Simulation summary

C13H12AgN3S2 (P-1) by r2SCAN with spin–orbit coupling -> hole-band spin splitting 0.00 meV, valence-band spin-splitting strength αv 0.00 eV Å, conduction-electron spin splitting 0.00 meV, spin-splitting parameter α of the conduction band 0.00 eV Å
Cu2GeS3 (Fdd2) by r2SCAN with spin–orbit coupling -> hole-band spin splitting 0.00 meV, conduction-electron spin splitting 0.00 meV, spin-splitting parameter α of the conduction band 0.10 eV Å
SeS2 (C2) by r2SCAN with spin–orbit coupling -> hole-band spin splitting 11 meV, valence-band spin-splitting strength αv 0.22 eV Å, conduction-electron spin splitting 9 meV, spin-splitting parameter α of the conduction band 0.20 eV Å
CaLaAgTeSe2 (Cmcm) by r2SCAN with spin–orbit coupling -> hole-band spin splitting 0.00 meV, valence-band spin-splitting strength αv 0.00 eV Å, conduction-electron spin splitting 0.00 meV, spin-splitting parameter α of the conduction band 0.00 eV Å
C4H14GaN (Pnma) by r2SCAN with spin–orbit coupling -> hole-band spin splitting 0.00 meV, valence-band spin-splitting strength αv 0.00 eV Å, conduction-electron spin splitting 0.00 meV, spin-splitting parameter α of the conduction band 0.00 eV Å
C8H14O4 (P1) by r2SCAN with spin–orbit coupling -> hole-band spin splitting 2 meV, conduction-electron spin splitting 0.00 meV
NaGaCl4 (P2_12_12_1) by r2SCAN with spin–orbit coupling -> hole-band spin splitting 3 meV, conduction-electron spin splitting 0.00 meV
Zn2BeCl6 (C2/c) by r2SCAN with spin–orbit coupling -> hole-band spin splitting 0.00 meV, valence-band spin-splitting strength αv 0.00 eV Å, conduction-electron spin splitting 0.00 meV, spin-splitting parameter α of the conduction band 0.00 eV Å
K2NiSe2 (Immm) by r2SCAN with spin–orbit coupling -> hole-band spin splitting 0.00 meV, valence-band spin-splitting strength αv 0.00 eV Å, conduction-electron spin splitting 0.00 meV, spin-splitting parameter α of the conduction band 0.00 eV Å
C30H24N4O2 (P1) by r2SCAN with spin–orbit coupling -> hole-band spin splitting 0.00 meV, conduction-electron spin splitting 0.00 meV
Na2PdTeO6 (P-31c) by r2SCAN with spin–orbit coupling -> hole-band spin splitting 0.00 meV, valence-band spin-splitting strength αv 0.00 eV Å, conduction-electron spin splitting 0.00 meV, spin-splitting parameter α of the conduction band 0.00 eV Å
ordered Sr0.5Ca0.5I2 (P2/m) by r2SCAN with spin–orbit coupling -> hole-band spin splitting 0.00 meV, valence-band spin-splitting strength αv 0.00 eV Å, conduction-electron spin splitting 0.00 meV, spin-splitting parameter α of the conduction band 0.00 eV Å
CaAlTaO5 (P2_1/c) by r2SCAN with spin–orbit coupling -> hole-band spin splitting 0.00 meV, valence-band spin-splitting strength αv 0.00 eV Å, conduction-electron spin splitting 0.00 meV, spin-splitting parameter α of the conduction band 0.00 eV Å
SrYGa3O7 (Cmm2) by r2SCAN with spin–orbit coupling -> hole-band spin splitting 0.00 meV, conduction-electron spin splitting 0.00 meV
ZnSe (R3m) by r2SCAN with spin–orbit coupling -> hole-band spin splitting 0.00 meV, conduction-electron spin splitting 0.00 meV
Rb2TlGaF6 (Fm-3m) by r2SCAN with spin–orbit coupling -> hole-band spin splitting 0.00 meV, valence-band spin-splitting strength αv 0.00 eV Å, conduction-electron spin splitting 0.00 meV, spin-splitting parameter α of the conduction band 0.00 eV Å